Calculated properties

Within DFT-r2SCAN, HfGeSi2O8 (P3) is found to have an atomic volume of 19 Å3/atom.
TiCuAu (P6/mmm) was studied in DFT-r2SCAN, where its atomic volume equals 15 Å3/atom.
Within DFT-HSE06, Ba2Cu2Cd2Te5 (P1) (under an applied pressure of 1.5 GPa) is found to have an atomic volume of 31 Å3/atom.
InCuGeS3 (Ama2) was studied in PET-OMat-S (machine-learned potential), where its atomic volume equals 20 Å3/atom.
GeH3F (P21/c) was studied in HSE06+D3, where its atomic volume equals 14 Å3/atom.
RbLiGeF6 (P312) was studied in PBEsol+D3, where its atomic volume equals 15 Å3/atom.
Within SevenNet-l3i5+D3(BJ) (machine-learned potential), C18H15IF3NO (P1) is found to have an atomic volume of 11 Å3/atom.
Within DFT-r2SCAN, Be2SnGePAs3 (P1) (under an applied pressure of 1.5 GPa) is found to have an atomic volume of 20 Å3/atom.